Calculated properties

When MgYAlPb2 [P3m1] is calculated with PET-OMat-S (machine-learned potential) (remark: without LO-TO splitting), the highest optical phonon frequency at Γ is 215 cm^-1.
We ran HSE06 on Li4RaSb2 [R-3m] (-1% biaxial strain in the (0001) plane) (remark: without LO-TO splitting) and found that its highest optical phonon frequency at Γ is 375 cm^-1.
We ran PBEsol on ordered In$_{0.5}$Ga$_{0.25}$Al$_{0.25}$As [Pmm2] (remark: without LO-TO splitting) and found that its highest optical phonon frequency at Γ is 353 cm^-1.
We ran r2SCAN on PtTa [Pmma] (remark: without LO-TO splitting) and found that its highest optical phonon frequency at Γ is 176 cm^-1.